Simulation summary

baddeleyite (ZrO2), Y-N pair (Y_Zr–N_O), charge +1, spin 1/2, on the O site with 3 Zr at a mean 2.09 Å, about C1 symmetry, nucleus: O with 3 Zr at 2.08 to 2.17 Å, 2.63 Å from the atom with the most spin by DD-PBE0 on HSE06 geometries -> Fermi contact hyperfine coupling a_iso of ¹⁷O -4.73 MHz, electron–nuclear dipolar coupling constant T for ¹⁷O (A∥ = A_iso + 2T) -4.91 MHz, ¹⁷O CQ 0.61 MHz, Voronoi spin population of the atom 0.030 electrons
bixbyite In2O3, N-Al pair (N_O–Al_In), charge +2, spin 1/2, on the In site with 6 O at a mean 2.19 Å, about C1 symmetry, nucleus: O with 1 N at 1.37 Å and 2 In at 2.28 to 2.36 Å, 1.37 Å from the atom with the most spin by r²SCAN on HSE06 geometries (remark: in a test radical the isotropic part was over 25% off the all-electron value) -> Fermi contact hyperfine coupling a_iso of ¹⁷O -36.4 MHz, electron–nuclear dipolar coupling constant T for ¹⁷O (A∥ = A_iso + 2T) -36.1 MHz
HfZrO4 (Pc), Y on Zr's site next to a vacancy of O, polar orthorhombic phase, Hf and Zr in alternate (001) planes, charge +2, spin 1/2, on the O site with 1 Hf and 2 Zr at a mean 2.11 Å, about C1 symmetry, nucleus: O with 2 Hf at 2.03 to 2.19 Å and 1 Zr at 2.15 Å, 4.97 Å from the atom with the most spin by PBEsol on HSE06 geometries -> Fermi contact hyperfine coupling a_iso of ¹⁷O -3.21 MHz, electron–nuclear dipolar coupling constant T for ¹⁷O (A∥ = A_iso + 2T) -7.18 MHz, ¹⁷O CQ 1.36 MHz, Voronoi spin population of the atom 0.045 electrons
monoclinic HfO2, Zr-S pair (Zr_Hf–S_O), charge +1, spin 1/2, on the O site with 3 Hf at a mean 2.08 Å, about C1 symmetry, nucleus: O with 3 Hf at 2.06 to 2.23 Å and 1 S at 2.35 Å, 2.35 Å from the atom with the most spin by hybrid DFT (HSE06) (remark: this charge is never the stable one) -> Fermi contact hyperfine coupling a_iso of ¹⁷O -53.2 MHz, electron–nuclear dipolar coupling constant T for ¹⁷O (A∥ = A_iso + 2T) -45.8 MHz, ¹⁷O CQ -3.17 MHz, nuclear quadrupole coupling asymmetry η 0.31, Voronoi spin population of the atom 0.272 electrons, s contribution to the site's PAW-sphere spin magnetisation 0.008 electrons
rutile (TiO2), Ni at the Ti position, charge +2, spin 1, about Cs symmetry, nucleus: O with 1 Ni at 1.87 Å and 2 Ti at 1.93 to 2.10 Å, 2.6 Å from the atom with the most spin by PBEsol on HSE06 geometries (remark: a lower, rearranged state exists; the ground state is unsure; not a gapped ground state in this method) -> Fermi contact hyperfine coupling a_iso of ¹⁷O -2.54 MHz, electron–nuclear dipolar coupling constant T for ¹⁷O (A∥ = A_iso + 2T) 1.96 MHz, ¹⁷O CQ -7.12 MHz, Voronoi spin population of the atom 0.035 electrons
sapphire (Al2O3), Pt at the Al position, charge -2, spin 1/2, about C1 symmetry, nucleus: O with 3 Al at 1.76 to 1.89 Å and 1 Pt at 2.02 Å, 2.02 Å from the atom with the most spin by r²SCAN on HSE06 geometries (remark: this charge is never the stable one; in a test radical the isotropic part was over 25% off the all-electron value) -> Fermi contact hyperfine coupling a_iso of ¹⁷O -8.43 MHz, electron–nuclear dipolar coupling constant T for ¹⁷O (A∥ = A_iso + 2T) -6.32 MHz
alpha-quartz SiO2 (P3221), Ga on Si's site next to Zr on Si's site, charge 0, spin 1/2, about C1 symmetry, nucleus: O with 1 Si at 1.61 Å and 1 Ga at 1.80 Å, 2.46 Å from the atom with the most spin by PBEsol on HSE06 geometries (remark: HSE06, which gave the structure, may spread the hole too far) -> Fermi contact hyperfine coupling a_iso of ¹⁷O -18.5 MHz, electron–nuclear dipolar coupling constant T for ¹⁷O (A∥ = A_iso + 2T) -40.2 MHz, ¹⁷O CQ -2.96 MHz, Voronoi spin population of the atom 0.252 electrons
beta-Ga2O3 (C2/m), Mg on Ga's site next to Mg on Ga's site, charge 0, spin 1, on the Ga site with 4 O at a mean 1.84 Å and the Ga site with 6 O at a mean 2.00 Å, about C1 symmetry, nucleus: O with 3 Ga at 1.86 to 2.00 Å, 2.48 Å from the atom with the most spin by PBEsol on HSE06 geometries -> Fermi contact hyperfine coupling a_iso of ¹⁷O -12.8 MHz, electron–nuclear dipolar coupling constant T for ¹⁷O (A∥ = A_iso + 2T) -16.0 MHz, ¹⁷O CQ 2.19 MHz, Voronoi spin population of the atom 0.200 electrons
A-La2O3, O-Y pair (O_i–Y_La), charge -1, spin 1/2, about Cs symmetry, nucleus: O with 1 O at 2.09 Å, 1 Y at 2.17 Å and 2 La at 2.39 Å, part of the defect and with the most spin by hybrid DFT (HSE06) (remark: this charge is never the stable one) -> Fermi contact hyperfine coupling a_iso of ¹⁷O -92.0 MHz, electron–nuclear dipolar coupling constant T for ¹⁷O (A∥ = A_iso + 2T) -85.5 MHz, ¹⁷O CQ -8.85 MHz, nuclear quadrupole coupling asymmetry η 0.09, Voronoi spin population of the atom 0.540 electrons, s contribution to the site's PAW-sphere spin magnetisation 0.015 electrons
wurtzite ZnO (P63mc), Ag on Zn's site next to N on O's site, charge 0, spin 1, about C1 symmetry, nucleus: O with 3 Zn at 1.93 to 1.94 Å and 1 Ag at 2.25 Å, 3.44 Å from the atom with the most spin by DD-PBE0 on HSE06 geometries (remark: the ground state is unsure) -> Fermi contact hyperfine coupling a_iso of ¹⁷O -6.31 MHz, electron–nuclear dipolar coupling constant T for ¹⁷O (A∥ = A_iso + 2T) -4.34 MHz, ¹⁷O CQ 1.08 MHz, Voronoi spin population of the atom 0.054 electrons
cubic Y2O3 (Ia-3), interstitial O next to interstitial O, charge -1, spin 1/2, about C1 symmetry, nucleus: O with 1 O at 2.22 Å and 4 Y at 2.26 to 2.36 Å, 2.22 Å from the atom with the most spin by DD-PBE0 on HSE06 geometries (remark: this charge is never the stable one) -> Fermi contact hyperfine coupling a_iso of ¹⁷O -72.4 MHz, electron–nuclear dipolar coupling constant T for ¹⁷O (A∥ = A_iso + 2T) -59.7 MHz, ¹⁷O CQ -5.92 MHz, Voronoi spin population of the atom 0.369 electrons
tetragonal GeO2, Cr at the Ge position, charge +1, spin 1/2, about D2h symmetry, nucleus: O with 3 Ge at 1.88 to 1.90 Å, 3.44 Å from the atom with the most spin, mean of 4 alike by r²SCAN on HSE06 geometries (remark: in a test radical the isotropic part was over 25% off the all-electron value) -> Fermi contact hyperfine coupling a_iso of ¹⁷O -3.14 MHz, electron–nuclear dipolar coupling constant T for ¹⁷O (A∥ = A_iso + 2T) -0.86 MHz